First-principles data

According to r²SCAN, Rh at the Zr position (RhZr) in zirconium orthosilicate (space group I4<sub>1</sub>/amd) has a Bader charge of the Rh atom (defect charge +2) of 1.91 e, a Bader charge of the Rh atom (defect charge +1) of 1.90 e, a Bader charge of the Rh atom (defect charge 0) of 1.75 e, a Bader charge of the Rh atom (defect charge -1) of 1.51 e, a Bader charge of the Rh atom (defect charge -3) of 0.60 e and a Bader charge of the Rh atom (defect charge -4) of 0.19 e.